TaCoCuAl in F-43m, no. 216, (110) face, 4.2 Å film
functional: HISS+SOC
calculated energy band gap: 0.2 eV

Ir5InGa4 in P4/mmm
functional: r2SCAN+SOC
calculated energy band gap: 0.0 eV

Y8FeSb3Se4 in R-3m, no. 166
functional: r²SCAN
calculated energy band gap: 0.0 eV

Ga3B5In4P8As4 in C2, no. 5
functional: HSE06
calculated energy band gap: 1.0 eV

Zr4BTe4 in C2/m, no. 12
functional: HSEsol
calculated energy band gap: 0.0 eV

SrMnZrN3 in P21/m, no. 11, (001) face, 14.6 Å film
functional: HISS
calculated energy band gap: 0.0 eV

Fr3Bi, (110) surface slab, about 10 Å thick
functional: PBEsol
calculated energy band gap: 0.0 eV

Rb2PtH6 in Fm-3m, (110) surface, 8.9 Å film
functional: HSE06
calculated energy band gap: 5.0 eV